Calculated properties

Task: estimate the HSE06 on r2SCAN geometries result for a Zn atom (bonded to 4 O; 3.24 Å from the defect) at an O vacancy holding one H (charge -1; as H on metal; the missing O was bonded to 3 In and 1 Ga; nearest metals Ga at 1.5 Å, Zn at 1.9 Å, Ga at 2.2 Å, Zn at 3.2 Å and Ga at 3.3 Å) in amorphous InGaZnO4 (remark: such values missed their lab check; a learned potential made the glass; metals trap two of the electrons, and in HSE06 such forms are almost never as stable as charge +1).
Answer: ⁶⁷Zn C_Q 31.1 MHz

Task: estimate the r²SCAN result for a Zn atom (bonded to 4 O at 1.89 to 2.13 Å) in amorphous 4:1:1 indium-gallium-zinc oxide (defect-free, quenched sample 3) (remark: such values missed their lab check; a learned potential made the glass).
Answer: ⁶⁷Zn C_Q 22.9 MHz and asymmetry parameter η of the electric field gradient tensor 0.87

Task: estimate the LAK on r2SCAN geometries result for a Zn atom (bonded to 4 O; 3.11 Å from the defect) at interstitial H (charge +1; as a hydroxyl; nearest metals Zn at 2.4 Å, In at 2.8 Å, Zn at 2.8 Å, Zn at 2.8 Å and In at 2.9 Å) in a-InZnO (In:Zn = 1:5) (remark: such values missed their lab check; a learned potential made the glass; includes a lasting rearrangement of the glass).
Answer: ⁶⁷Zn C_Q 23.6 MHz

Task: estimate the LAK on r2SCAN geometries result for a Zn atom (bonded to 5 O; to 4 O without the defect; 3.64 Å from the defect) at an O vacancy (charge +2; the missing O was bonded to 1 In and 3 Zn; nearest metals In at 1.6 Å, Zn at 2.5 Å, Zn at 2.5 Å, Zn at 2.7 Å and Ga at 3.0 Å) in amorphous 1:1:4 indium-gallium-zinc oxide (remark: such values missed their lab check; a learned potential made the glass; the sign means little, as η is near 1).
Answer: ⁶⁷Zn C_Q 18.9 MHz

Task: estimate the r2SCAN with semicore states result for a Zn atom (bonded to 4 O at 1.87 to 2.08 Å) in amorphous Ga-Zn oxide (Ga:Zn = 2:1) (defect-free, quenched sample 2) (remark: such values missed their lab check; a learned potential made the glass).
Answer: ⁶⁷Zn C_Q 25.6 MHz

Q: What does LAK on r2SCAN geometries give for a Zn atom (bonded to 3 O and 1 H; to 3 O without the defect; 1.73 Å from the defect) at interstitial H (charge -1; as H on metal; nearest metals Zn at 1.6 Å, Zn at 1.7 Å, Zn at 3.2 Å, Zn at 3.2 Å and Zn at 3.2 Å) in amorphous Ga-Zn oxide (Ga:Zn = 1:5) (remark: such values missed their lab check; a learned potential made the glass; usually not the lowest form at this charge)?
A: The ⁶⁷Zn C_Q is -20.1 MHz.

Q: What does HSE06 on r2SCAN geometries give for a Zn atom (bonded to 5 O; 2.95 Å from the defect) at an O vacancy holding one H (charge +1; as H on metal; the missing O was bonded to 2 Ga and 1 Zn; nearest metals Ga at 1.8 Å, Zn at 2.1 Å, Ga at 2.3 Å, Zn at 2.9 Å and In at 3.2 Å) in amorphous 2:1:2 indium-gallium-zinc oxide (remark: such values missed their lab check; a learned potential made the glass)?
A: The ⁶⁷Zn C_Q is -18.8 MHz.

Task: estimate the r²SCAN result for a Zn atom (bonded to 4 O; 3.64 Å from the defect) at an O vacancy (charge 0; the missing O was bonded to 1 In and 3 Zn; nearest metals Zn at 1.4 Å, Zn at 1.8 Å, In at 2.0 Å, Zn at 2.5 Å and Zn at 3.1 Å) in a-InZnO (In:Zn = 1:3) (remark: such values missed their lab check; a learned potential made the glass; the structure isn't a minimum in HSE06).
Answer: ⁶⁷Zn C_Q 24.1 MHz and asymmetry parameter η of the electric field gradient tensor 0.62

Task: estimate the r²SCAN result for a Zn atom (bonded to 4 O and 1 H; to 4 O without the defect; 1.95 Å from the defect) at an O vacancy holding one H (charge -1; as H on metal; the missing O was bonded to 2 Ga and 1 Zn; nearest metals Ga at 1.6 Å, Zn at 2.0 Å, In at 3.0 Å, Zn at 3.2 Å and Zn at 3.4 Å) in amorphous 1:1:2 indium-gallium-zinc oxide (remark: such values missed their lab check; a learned potential made the glass; it may ionize in a larger cell; metals trap two of the electrons, and in HSE06 such forms are almost never as stable as charge +1; includes a lasting rearrangement of the glass).
Answer: ⁶⁷Zn C_Q -20.0 MHz and asymmetry parameter η of the electric field gradient tensor 0.59

Q: What does HSE06 on r2SCAN geometries give for a Zn atom (bonded to 4 O; 3.23 Å from the defect) at interstitial H (charge -1; as a hydroxyl; nearest metals Zn at 2.4 Å, Ga at 2.4 Å, Zn at 2.6 Å, Ga at 2.9 Å and Zn at 3.2 Å) in amorphous 1:3:6 indium-gallium-zinc oxide (remark: such values missed their lab check; a learned potential made the glass; it may ionize in a larger cell; metals trap two of the electrons, and in HSE06 such forms are almost never as stable as charge +1)?
A: The ⁶⁷Zn C_Q is 28.7 MHz.

Task: estimate the LAK on r2SCAN geometries result for a Zn atom (bonded to 6 O at 2.07 to 2.43 Å) in amorphous 3:1:2 indium-gallium-zinc oxide (defect-free, quenched sample 6) (remark: such values missed their lab check; a learned potential made the glass).
Answer: ⁶⁷Zn C_Q 16.2 MHz

Task: estimate the LAK on r2SCAN geometries result for a Zn atom (bonded to 4 O; 3.11 Å from the defect) at an O vacancy holding one H (charge -1; as H on metal; the missing O was bonded to 3 In and 1 Ga; nearest metals Ga at 2.3 Å, In at 2.3 Å, In at 2.4 Å, In at 2.5 Å and Zn at 3.1 Å) in amorphous 1:2:1 indium-gallium-zinc oxide (remark: such values missed their lab check; a learned potential made the glass; it may ionize in a larger cell; metals trap two of the electrons, and in HSE06 such forms are almost never as stable as charge +1; includes a lasting rearrangement of the glass).
Answer: ⁶⁷Zn C_Q 20.4 MHz

Q: What does HSE06 on r2SCAN geometries give for a Zn atom (bonded to 4 O; 2.80 Å from the defect) at interstitial H (charge -1; as a hydroxyl; nearest metals Zn at 2.3 Å, Zn at 2.4 Å, Zn at 2.8 Å, Zn at 2.8 Å and In at 2.8 Å) in amorphous 5:1:6 indium-gallium-zinc oxide (remark: such values missed their lab check; a learned potential made the glass; it may ionize in a larger cell; metals trap two of the electrons, and in HSE06 such forms are almost never as stable as charge +1; includes a lasting rearrangement of the glass)?
A: The ⁶⁷Zn C_Q is 22.7 MHz.

Task: estimate the HSE06 on r2SCAN geometries result for a Zn atom (bonded to 4 O at 1.90 to 2.14 Å) in amorphous In-Zn oxide (In:Zn = 2:1) (defect-free, quenched sample 1) (remark: such values missed their lab check; a learned potential made the glass).
Answer: ⁶⁷Zn C_Q -26.3 MHz

Q: What does r2SCAN with semicore states give for a Zn atom (bonded to 4 O at 1.87 to 2.05 Å) in amorphous In-Ga-Zn oxide (In:Ga:Zn = 4:2:3) (defect-free, quenched sample 2) (remark: such values missed their lab check; a learned potential made the glass)?
A: The ⁶⁷Zn C_Q is 22.5 MHz.

Q: What does r2SCAN with semicore states give for a Zn atom (bonded to 4 O at 1.92 to 2.03 Å) (the lower in coupling of 2 such) in a-InZnO (In:Zn = 1:1) (defect-free, quenched sample 3) (remark: such values missed their lab check; a learned potential made the glass)?
A: The ⁶⁷Zn C_Q is -13.2 MHz.

Q: What does HSE06 on r2SCAN geometries give for a Zn atom (bonded to 4 O; 3.24 Å from the defect) at an O vacancy holding two H (charge 0; as two H on metals; the missing O was bonded to 2 In and 1 Zn; nearest metals In at 2.1 Å, In at 2.1 Å, Zn at 2.2 Å, In at 3.2 Å and Zn at 3.2 Å) in amorphous 5:1:3 indium-gallium-zinc oxide (remark: such values missed their lab check; a learned potential made the glass)?
A: The ⁶⁷Zn C_Q is -20.9 MHz.

Task: estimate the HSE06 on r2SCAN geometries result for a Zn atom (bonded to 4 O; 3.89 Å from the defect) at an O vacancy (charge +2; the missing O was bonded to 2 Ga and 1 Zn; nearest metals Ga at 1.9 Å, Ga at 2.0 Å, Zn at 2.2 Å, Zn at 3.1 Å and Ga at 3.2 Å) in amorphous Ga-Zn oxide (Ga:Zn = 1:1) (remark: such values missed their lab check; a learned potential made the glass).
Answer: ⁶⁷Zn C_Q 28.0 MHz

Task: estimate the HSE06 on r2SCAN geometries result for a Zn atom (bonded to 4 O at 1.91 to 2.42 Å) in amorphous In-Ga-Zn oxide (In:Ga:Zn = 1:3:2) (defect-free, quenched sample 5) (remark: such values missed their lab check; a learned potential made the glass).
Answer: ⁶⁷Zn C_Q 38.7 MHz

Task: estimate the LAK on r2SCAN geometries result for a Zn atom (bonded to 4 O; 2.50 Å from the defect) at an O vacancy holding one H (charge -1; as H on metal; the missing O was bonded to 1 In and 2 Ga; nearest metals Ga at 1.4 Å, In at 1.9 Å, Ga at 2.1 Å, In at 3.4 Å and Ga at 3.5 Å) in amorphous 1:4:1 indium-gallium-zinc oxide (remark: such values missed their lab check; a learned potential made the glass; metals trap two of the electrons, and in HSE06 such forms are almost never as stable as charge +1).
Answer: ⁶⁷Zn C_Q -27.0 MHz

Task: estimate the r2SCAN with semicore states result for a Zn atom (bonded to 4 O at 1.93 to 2.03 Å) in amorphous Ga-Zn oxide (Ga:Zn = 1:2) (defect-free, quenched sample 1) (remark: such values missed their lab check; a learned potential made the glass).
Answer: ⁶⁷Zn C_Q -14.9 MHz